Relaxed structures from a DFT study of the reaction O-BCl(OH)* + H2O → O-B(OH)2* + HCl (co-reactant's ligand exchange; following O-H* + BCl3 → O-BCl2* + HCl and then O-BCl2* + H2O → O-BCl(OH)* + HCl; the grafted B is bonded to one O of the surface) on α-cristobalite SiO2(101) with 4.9 single silanols per nm²

They can include metastable forms, forms that only their symmetry keeps from distorting, and reference structures, such as a clean host or a free molecule. Many lattices were held, and may come from another functional. Learned potentials proposed many of the starting structures, and made any amorphous part.

A slab (1 B, 1 Cl, 16 H, 65 O and 32 Si atoms), relaxed in r2SCAN+rVV10 with the first 40 atoms held:
115
Lattice="12.8567 0 0 -2.0524 12.6918 0 0 0 25" pbc="T T F"
H 7.08 2.814 6
H 3.353 5.987 6
H -0.375 9.16 6
H 8.755 12.333 6
H 1.73 0.184 6.474
H 10.859 3.357 6.474
H 7.132 6.53 6.474
H 3.405 9.703 6.474
O 5.86 1.102 7.332
O 2.133 4.275 7.332
O 11.262 7.448 7.332
O 7.535 10.621 7.332
Si 6.589 2.542 7.355
Si 2.862 5.715 7.355
Si -0.866 8.888 7.355
Si 8.264 12.061 7.355
Si 2.254 0.294 7.843
O 9.266 0.518 7.774
Si 11.383 3.467 7.843
O 5.539 3.691 7.774
Si 7.656 6.64 7.843
O 1.812 6.864 7.774
Si 3.929 9.813 7.843
O 10.942 10.037 7.774
O 0 2.816 7.898
O 9.129 5.989 7.898
O 5.402 9.162 7.898
O 1.675 12.335 7.898
Si 5.232 0.017 8.345
O 2.383 1.84 8.29
Si 1.505 3.19 8.345
O 11.512 5.013 8.29
Si 10.634 6.363 8.345
O 7.785 8.186 8.29
Si 6.907 9.536 8.345
O 4.058 11.358 8.29
O 7.806 2.577 8.414
O 4.078 5.75 8.414
O 0.351 8.923 8.414
O 9.48 12.096 8.414
Si 9.106 1.721 8.847
Si 10.773 11.237 8.846
O 10.412 2.673 8.866
Si 5.381 4.892 8.851
O 6.681 5.85 8.865
Si 1.651 8.066 8.855
O 2.953 9.022 8.868
O -0.774 12.187 8.871
O 5.251 0.63 9.843
O 1.54 3.799 9.84
O 10.689 7.021 9.814
O 6.926 10.174 9.827
O 8.907 1.147 10.34
O 5.212 4.302 10.344
O 10.504 10.649 10.325
O 1.458 7.503 10.359
O 9.294 5.287 11.184
Si 4.633 0.388 11.315
O 0.169 2.119 11.331
Si 0.935 3.548 11.311
Si 10.033 6.725 11.251
O 5.505 8.517 11.275
Si 6.295 9.93 11.292
O 1.771 11.669 11.291
O 8.977 7.89 11.605
O 3.622 1.595 11.68
O -0.102 4.74 11.65
O 5.299 11.142 11.657
Si 11.054 10.78 11.836
Si 9.444 1.337 11.853
Si 5.74 4.523 11.862
Si 1.969 7.675 11.888
O -0.326 10.128 11.902
O 10.906 0.665 12.019
O 7.216 3.904 12.074
O 3.441 7.055 12.078
O 9.611 2.896 12.249
O 5.849 6.09 12.221
Si 8.762 4.268 12.334
O 2.064 9.238 12.317
Si 1.166 10.573 12.303
O -1.649 12.329 12.281
O 5.792 0.364 12.437
Si 12.439 1.026 12.364
O 2.106 3.583 12.421
O 11.195 6.749 12.377
Si 4.98 7.445 12.378
O 7.485 9.921 12.387
O 8.408 0.601 12.836
Si 3.449 2.753 12.81
O 4.717 3.747 12.837
Si -0.345 5.895 12.76
O 0.932 6.882 12.846
Si 8.767 9.014 12.756
O 10.066 9.983 12.835
Si 5.107 12.266 12.818
O -0.216 1.687 13.848
O 8.971 4.984 13.787
O 1.107 11.265 13.774
O 5.1 8.055 13.872
H 9.872 4.947 14.141
O -0.717 5.22 14.198
H 5.983 8.262 14.202
O 8.438 8.293 14.174
O 3.325 2.139 14.301
H 8.673 7.36 14.255
O 5.042 11.637 14.297
H 2.531 1.637 14.512
H -0.202 4.452 14.468
H 12.383 1.143 14.598
H 4.253 11.152 14.578
B 1.452 11.321 15.059
O 2.608 10.769 15.511
Cl 0.361 12.146 16.207
H 2.75 10.889 16.456

A slab (1 B, 17 H, 66 O and 32 Si atoms), relaxed in r2SCAN+rVV10 with the first 40 atoms held:
116
Lattice="12.8567 0 0 -2.0524 12.6918 0 0 0 25" pbc="T T F"
H 7.08 2.814 6
H 3.353 5.987 6
H -0.375 9.16 6
H 8.755 12.333 6
H 1.73 0.184 6.474
H 10.859 3.357 6.474
H 7.132 6.53 6.474
H 3.405 9.703 6.474
O 5.86 1.102 7.332
O 2.133 4.275 7.332
O 11.262 7.448 7.332
O 7.535 10.621 7.332
Si 6.589 2.542 7.355
Si 2.862 5.715 7.355
Si -0.866 8.888 7.355
Si 8.264 12.061 7.355
Si 2.254 0.294 7.843
O 9.266 0.518 7.774
Si 11.383 3.467 7.843
O 5.539 3.691 7.774
Si 7.656 6.64 7.843
O 1.812 6.864 7.774
Si 3.929 9.813 7.843
O 10.942 10.037 7.774
O 0 2.816 7.898
O 9.129 5.989 7.898
O 5.402 9.162 7.898
O 1.675 12.335 7.898
Si 5.232 0.017 8.345
O 2.383 1.84 8.29
Si 1.505 3.19 8.345
O 11.512 5.013 8.29
Si 10.634 6.363 8.345
O 7.785 8.186 8.29
Si 6.907 9.536 8.345
O 4.058 11.358 8.29
O 7.806 2.577 8.414
O 4.078 5.75 8.414
O 0.351 8.923 8.414
O 9.48 12.096 8.414
Si 9.111 1.723 8.847
Si 1.647 8.066 8.85
Si 10.773 11.237 8.849
O 10.41 2.68 8.863
Si 5.378 4.892 8.856
O 6.68 5.849 8.865
O 2.955 9.016 8.871
O -0.771 12.183 8.869
O 1.549 3.834 9.82
O 10.689 7.016 9.816
O 6.914 10.154 9.838
O 5.264 0.606 9.856
O 8.957 1.149 10.344
O 1.412 7.505 10.348
O 10.5 10.663 10.332
O 5.191 4.321 10.357
O 0.185 2.071 11.206
O 9.217 5.325 11.172
Si 10.015 6.731 11.246
Si 4.638 0.325 11.319
Si 0.912 3.519 11.263
O 5.501 8.49 11.298
Si 6.295 9.906 11.307
O 1.798 11.593 11.267
O -0.154 4.68 11.618
O 8.994 7.925 11.598
O 3.615 1.519 11.689
O 5.303 11.119 11.69
Si 11.043 10.806 11.847
Si 9.463 1.386 11.864
Si 5.686 4.501 11.892
Si 1.913 7.625 11.879
O -0.346 10.131 11.914
O 3.396 7.021 12.026
O 10.926 0.754 12.116
O 7.173 3.907 12.1
O 9.59 2.953 12.235
Si 8.715 4.304 12.333
O 5.777 6.063 12.307
Si 1.15 10.544 12.311
O -1.637 12.352 12.278
Si 12.486 1.071 12.364
O 2.084 3.559 12.372
O 11.173 6.706 12.375
Si 4.917 7.427 12.377
O 2.016 9.175 12.369
O 7.474 9.901 12.411
O 5.774 0.296 12.473
Si -0.386 5.816 12.748
O 8.389 0.656 12.805
Si 3.385 2.69 12.793
O 4.671 3.674 12.84
O 0.899 6.801 12.83
Si 8.777 9.021 12.773
O 10.052 10.017 12.848
Si 5.141 12.269 12.831
O -0.126 1.783 13.81
O 8.928 5.028 13.783
O 1.158 11.236 13.781
O 4.926 8.088 13.865
H 0.786 1.752 14.145
H 9.823 4.964 14.147
O 2.988 2.074 14.237
O -0.749 5.108 14.169
H 8.687 7.334 14.235
O 8.478 8.276 14.183
H -0.417 4.212 14.306
H 5.783 8.285 14.262
O 5.167 11.695 14.333
H 3.492 1.345 14.643
H 2.874 9.519 14.579
H 4.52 11.031 14.62
B 2.072 11.327 14.78
O 2.943 10.32 15.117
O 2.132 12.51 15.467
H 2.843 12.538 16.115

A slab (1 B, 17 H, 66 O and 32 Si atoms), relaxed in r2SCAN+rVV10 with the first 40 atoms held:
116
Lattice="12.8567 0 0 -2.0524 12.6918 0 0 0 25" pbc="T T F"
H 7.08 2.814 6
H 3.353 5.987 6
H -0.375 9.16 6
H 8.755 12.333 6
H 1.73 0.184 6.474
H 10.859 3.357 6.474
H 7.132 6.53 6.474
H 3.405 9.703 6.474
O 5.86 1.102 7.332
O 2.133 4.275 7.332
O 11.262 7.448 7.332
O 7.535 10.621 7.332
Si 6.589 2.542 7.355
Si 2.862 5.715 7.355
Si -0.866 8.888 7.355
Si 8.264 12.061 7.355
Si 2.254 0.294 7.843
O 9.266 0.518 7.774
Si 11.383 3.467 7.843
O 5.539 3.691 7.774
Si 7.656 6.64 7.843
O 1.812 6.864 7.774
Si 3.929 9.813 7.843
O 10.942 10.037 7.774
O 0 2.816 7.898
O 9.129 5.989 7.898
O 5.402 9.162 7.898
O 1.675 12.335 7.898
Si 5.232 0.017 8.345
O 2.383 1.84 8.29
Si 1.505 3.19 8.345
O 11.512 5.013 8.29
Si 10.634 6.363 8.345
O 7.785 8.186 8.29
Si 6.907 9.536 8.345
O 4.058 11.358 8.29
O 7.806 2.577 8.414
O 4.078 5.75 8.414
O 0.351 8.923 8.414
O 9.48 12.096 8.414
Si 10.775 11.239 8.847
Si 9.109 1.719 8.856
O 10.41 2.675 8.866
Si 5.381 4.895 8.852
O 6.681 5.851 8.863
Si 1.651 8.062 8.852
O 2.95 9.025 8.867
O -0.771 12.186 8.871
O 5.196 0.626 9.846
O 1.531 3.831 9.821
O 10.688 7.02 9.814
O 6.934 10.196 9.818
O 1.471 7.451 10.336
O 10.521 10.667 10.336
O 8.943 1.151 10.362
O 5.214 4.324 10.353
O 9.288 5.299 11.199
O 5.486 8.529 11.213
Si 4.625 0.448 11.346
O 0.224 2.1 11.296
Si 0.918 3.566 11.285
Si 10.036 6.733 11.255
Si 6.291 9.932 11.269
O 1.785 11.727 11.464
O -0.162 4.722 11.623
O 8.987 7.91 11.599
O 3.632 1.657 11.738
O 5.281 11.131 11.656
Si 11.076 10.798 11.845
Si 9.476 1.346 11.885
Si 5.739 4.56 11.87
Si 1.973 7.64 11.865
O -0.308 10.146 11.931
O 10.956 0.738 12.086
O 7.205 3.928 12.093
O 3.457 7.047 12.088
O 5.879 6.131 12.224
O 2.082 9.209 12.231
O 9.579 2.907 12.286
Si 4.99 7.474 12.346
O -1.615 12.339 12.314
O 5.871 0.509 12.376
Si 12.503 1.062 12.407
O 2.1 3.692 12.374
Si 8.751 4.289 12.356
O 11.199 6.764 12.379
O 7.47 9.923 12.377
Si 1.192 10.538 12.388
Si -0.356 5.875 12.749
Si 8.768 9.032 12.746
Si 3.408 2.852 12.827
O 0.938 6.845 12.82
O 10.063 10.007 12.835
Si 5.096 12.294 12.768
O 8.455 0.546 12.853
O 4.702 3.822 12.855
O 8.962 5.016 13.802
O 5.177 8.169 13.809
O -0.162 1.703 13.887
O 1.231 10.952 13.943
H 9.858 4.956 14.168
O -0.727 5.195 14.181
H 6.072 8.13 14.176
O 8.415 8.311 14.161
O 4.739 11.646 14.223
H 0.692 1.56 14.325
O 3.042 2.312 14.297
H 8.718 7.4 14.276
H 4.886 10.699 14.336
H -0.288 4.368 14.412
H 3.623 1.684 14.763
B 1.076 11.998 14.81
H -0.858 11.833 14.926
H 3.006 12.362 14.937
O 4.207 0.02 15.253
O -0.149 12.386 15.269

A slab (1 B, 17 H, 66 O and 32 Si atoms), relaxed in r2SCAN+rVV10 with the first 40 atoms held:
116
Lattice="12.8567 0 0 -2.0524 12.6918 0 0 0 25" pbc="T T F"
H 7.08 2.814 6
H 3.353 5.987 6
H -0.375 9.16 6
H 8.755 12.333 6
H 1.73 0.184 6.474
H 10.859 3.357 6.474
H 7.132 6.53 6.474
H 3.405 9.703 6.474
O 5.86 1.102 7.332
O 2.133 4.275 7.332
O 11.262 7.448 7.332
O 7.535 10.621 7.332
Si 6.589 2.542 7.355
Si 2.862 5.715 7.355
Si -0.866 8.888 7.355
Si 8.264 12.061 7.355
Si 2.254 0.294 7.843
O 9.266 0.518 7.774
Si 11.383 3.467 7.843
O 5.539 3.691 7.774
Si 7.656 6.64 7.843
O 1.812 6.864 7.774
Si 3.929 9.813 7.843
O 10.942 10.037 7.774
O 0 2.816 7.898
O 9.129 5.989 7.898
O 5.402 9.162 7.898
O 1.675 12.335 7.898
Si 5.232 0.017 8.345
O 2.383 1.84 8.29
Si 1.505 3.19 8.345
O 11.512 5.013 8.29
Si 10.634 6.363 8.345
O 7.785 8.186 8.29
Si 6.907 9.536 8.345
O 4.058 11.358 8.29
O 7.806 2.577 8.414
O 4.078 5.75 8.414
O 0.351 8.923 8.414
O 9.48 12.096 8.414
Si 5.383 4.896 8.845
Si 10.772 11.237 8.845
Si 9.105 1.719 8.852
O 10.41 2.672 8.866
O 6.683 5.852 8.866
Si 1.651 8.068 8.861
O 2.956 9.02 8.865
O -0.774 12.185 8.871
O 5.248 0.623 9.846
O 10.684 7.014 9.817
O 6.941 10.184 9.819
O 1.54 3.778 9.852
O 8.896 1.149 10.346
O 5.215 4.322 10.344
O 10.485 10.648 10.318
O 1.465 7.525 10.375
O 9.313 5.249 11.182
O 5.478 8.498 11.193
Si 4.641 0.356 11.32
O 0.137 2.076 11.305
Si 0.908 3.498 11.31
Si 10.033 6.698 11.252
Si 6.277 9.907 11.257
O 1.805 11.629 11.3
O 8.952 7.841 11.608
O 5.266 11.107 11.622
O 3.627 1.566 11.691
O -0.114 4.7 11.657
Si 11.037 10.756 11.829
Si 9.43 1.31 11.867
Si 5.742 4.552 11.857
Si 1.943 7.69 11.918
O -0.338 10.121 11.866
O 10.894 0.651 12.016
O 7.209 3.929 12.094
O 3.428 7.089 12.12
O 5.834 6.114 12.248
O 9.577 2.866 12.286
Si 8.765 4.257 12.348
Si 1.133 10.588 12.347
O -1.661 12.3 12.299
O 5.812 0.378 12.432
Si 12.425 1.003 12.386
O 2.075 3.514 12.439
O 11.195 6.729 12.374
Si 4.972 7.477 12.351
O 2.023 9.239 12.389
O 7.441 9.874 12.377
Si 8.738 8.982 12.739
O 8.395 0.549 12.839
Si 3.455 2.751 12.776
O 4.704 3.769 12.815
Si -0.355 5.859 12.765
O 0.924 6.841 12.846
O 10.027 9.954 12.803
Si 5.093 12.216 12.796
O 8.979 4.989 13.792
O 5.176 8.183 13.806
O 1.067 11.356 13.774
O -0.258 1.635 13.871
H 9.881 4.948 14.145
H 6.084 8.202 14.144
O -0.738 5.171 14.192
O 8.391 8.274 14.165
O 4.957 11.518 14.245
O 3.334 2.145 14.297
H 8.689 7.362 14.276
H 4.778 10.57 14.271
H -0.319 4.329 14.405
H 0.292 1.111 14.481
B 0.011 11.548 14.637
H 4.16 2.152 14.791
H 2.405 0.785 14.851
O -0.758 10.472 14.955
O 1.784 0.09 15.157
H -1.502 10.689 15.524

A slab (1 B, 17 H, 66 O and 32 Si atoms), relaxed in r2SCAN+rVV10 with the first 40 atoms held:
116
Lattice="12.8567 0 0 -2.0524 12.6918 0 0 0 25" pbc="T T F"
H 7.08 2.814 6
H 3.353 5.987 6
H -0.375 9.16 6
H 8.755 12.333 6
H 1.73 0.184 6.474
H 10.859 3.357 6.474
H 7.132 6.53 6.474
H 3.405 9.703 6.474
O 5.86 1.102 7.332
O 2.133 4.275 7.332
O 11.262 7.448 7.332
O 7.535 10.621 7.332
Si 6.589 2.542 7.355
Si 2.862 5.715 7.355
Si -0.866 8.888 7.355
Si 8.264 12.061 7.355
Si 2.254 0.294 7.843
O 9.266 0.518 7.774
Si 11.383 3.467 7.843
O 5.539 3.691 7.774
Si 7.656 6.64 7.843
O 1.812 6.864 7.774
Si 3.929 9.813 7.843
O 10.942 10.037 7.774
O 0 2.816 7.898
O 9.129 5.989 7.898
O 5.402 9.162 7.898
O 1.675 12.335 7.898
Si 5.232 0.017 8.345
O 2.383 1.84 8.29
Si 1.505 3.19 8.345
O 11.512 5.013 8.29
Si 10.634 6.363 8.345
O 7.785 8.186 8.29
Si 6.907 9.536 8.345
O 4.058 11.358 8.29
O 7.806 2.577 8.414
O 4.078 5.75 8.414
O 0.351 8.923 8.414
O 9.48 12.096 8.414
Si 5.383 4.896 8.848
Si 10.774 11.236 8.846
Si 9.107 1.718 8.854
O 10.41 2.673 8.866
O 6.682 5.854 8.864
Si 1.652 8.066 8.854
O 2.952 9.025 8.867
O -0.774 12.187 8.871
O 5.21 0.631 9.844
O 1.537 3.802 9.839
O 10.681 7.017 9.818
O 6.938 10.203 9.813
O 5.225 4.32 10.346
O 10.513 10.628 10.316
O 8.917 1.142 10.352
O 1.48 7.482 10.352
O 9.296 5.295 11.216
O 5.483 8.537 11.201
Si 4.616 0.447 11.333
O 0.149 2.144 11.338
Si 0.913 3.57 11.308
Si 10.033 6.736 11.262
Si 6.287 9.939 11.259
O 1.76 11.734 11.42
O -0.123 4.771 11.624
O 8.977 7.906 11.61
O 5.272 11.136 11.638
O 3.635 1.669 11.718
Si 11.073 10.783 11.823
Si 9.461 1.328 11.869
Si 5.75 4.571 11.859
Si 1.978 7.685 11.881
O -0.313 10.124 11.907
O 10.929 0.688 12.044
O 7.21 3.932 12.104
O 3.457 7.08 12.111
O 5.881 6.143 12.204
O -1.607 12.339 12.215
O 9.584 2.887 12.269
Si 4.999 7.487 12.344
O 2.084 9.251 12.268
O 5.84 0.486 12.393
Si 12.473 1.025 12.387
O 2.083 3.651 12.421
Si 8.762 4.273 12.363
O 11.197 6.777 12.386
O 7.46 9.932 12.373
Si 1.165 10.571 12.376
Si 8.761 9.045 12.743
O 8.431 0.55 12.847
Si 3.429 2.848 12.824
O 4.698 3.847 12.837
Si -0.343 5.912 12.754
O 0.939 6.893 12.838
O 10.057 10.012 12.822
Si 5.082 12.285 12.761
O 8.984 4.969 13.821
O 5.215 8.177 13.806
O -0.172 1.57 13.902
O 1.16 11.06 13.906
H 6.122 8.144 14.147
H 9.887 4.92 14.169
O -0.709 5.226 14.187
O 8.386 8.346 14.166
O 4.746 11.613 14.213
O 3.187 2.283 14.316
H 8.766 7.477 14.345
H 4.931 10.671 14.317
H 0.474 1.058 14.411
H -0.188 4.466 14.466
H 3.868 1.715 14.713
B 1.129 12.047 14.837
H 3.099 12.245 14.958
O -0.08 12.462 15.334
O 2.275 12.634 15.307
H 2.106 0.435 16.019

A slab (1 B, 17 H, 66 O and 32 Si atoms), relaxed in r2SCAN+rVV10 with the first 40 atoms held:
116
Lattice="12.8567 0 0 -2.0524 12.6918 0 0 0 25" pbc="T T F"
H 7.08 2.814 6
H 3.353 5.987 6
H -0.375 9.16 6
H 8.755 12.333 6
H 1.73 0.184 6.474
H 10.859 3.357 6.474
H 7.132 6.53 6.474
H 3.405 9.703 6.474
O 5.86 1.102 7.332
O 2.133 4.275 7.332
O 11.262 7.448 7.332
O 7.535 10.621 7.332
Si 6.589 2.542 7.355
Si 2.862 5.715 7.355
Si -0.866 8.888 7.355
Si 8.264 12.061 7.355
Si 2.254 0.294 7.843
O 9.266 0.518 7.774
Si 11.383 3.467 7.843
O 5.539 3.691 7.774
Si 7.656 6.64 7.843
O 1.812 6.864 7.774
Si 3.929 9.813 7.843
O 10.942 10.037 7.774
O 0 2.816 7.898
O 9.129 5.989 7.898
O 5.402 9.162 7.898
O 1.675 12.335 7.898
Si 5.232 0.017 8.345
O 2.383 1.84 8.29
Si 1.505 3.19 8.345
O 11.512 5.013 8.29
Si 10.634 6.363 8.345
O 7.785 8.186 8.29
Si 6.907 9.536 8.345
O 4.058 11.358 8.29
O 7.806 2.577 8.414
O 4.078 5.75 8.414
O 0.351 8.923 8.414
O 9.48 12.096 8.414
Si 5.382 4.896 8.847
Si 10.773 11.235 8.846
Si 9.107 1.719 8.853
O 10.41 2.674 8.867
O 6.682 5.853 8.864
Si 1.652 8.065 8.854
O 2.952 9.025 8.866
O -0.774 12.186 8.87
O 5.211 0.629 9.844
O 1.537 3.803 9.838
O 10.682 7.016 9.818
O 6.937 10.202 9.814
O 5.22 4.32 10.345
O 10.513 10.63 10.318
O 8.915 1.146 10.353
O 1.481 7.482 10.352
O 9.3 5.289 11.212
O 5.486 8.532 11.202
Si 4.616 0.443 11.333
O 0.155 2.136 11.331
Si 0.914 3.565 11.307
Si 10.035 6.731 11.262
Si 6.288 9.935 11.26
O 1.76 11.731 11.419
O -0.125 4.762 11.628
O 8.977 7.899 11.61
O 5.273 11.131 11.642
O 3.636 1.665 11.719
Si 11.071 10.78 11.826
Si 9.461 1.327 11.869
Si 5.749 4.567 11.857
Si 1.978 7.682 11.882
O -0.314 10.123 11.909
O 10.929 0.689 12.039
O 7.21 3.926 12.092
O 3.458 7.079 12.113
O 5.882 6.139 12.204
O -1.612 12.335 12.226
O 9.584 2.886 12.275
Si 5 7.483 12.344
O 2.082 9.248 12.27
O 5.84 0.481 12.394
Si 12.472 1.025 12.385
O 2.084 3.646 12.42
Si 8.76 4.272 12.359
O 11.198 6.771 12.387
O 7.462 9.927 12.373
Si 1.165 10.569 12.377
Si 8.761 9.038 12.743
O 8.432 0.546 12.847
Si 3.43 2.844 12.825
O 4.699 3.843 12.837
Si -0.343 5.906 12.757
O 0.94 6.887 12.836
O 10.057 10.005 12.823
Si 5.083 12.281 12.762
O 8.971 4.975 13.815
O 5.221 8.171 13.807
O -0.177 1.58 13.896
O 1.159 11.059 13.906
H 6.129 8.138 14.144
H 9.871 4.925 14.171
O -0.706 5.222 14.191
O 8.385 8.335 14.164
O 4.747 11.613 14.217
O 3.189 2.278 14.316
H 8.748 7.457 14.33
H 4.938 10.673 14.326
H 0.459 1.063 14.415
H -0.198 4.448 14.46
H 3.868 1.706 14.712
B 1.128 12.047 14.836
H 3.098 12.247 14.956
O -0.08 12.463 15.333
O 2.273 12.637 15.304
H 2.105 0.438 16.015
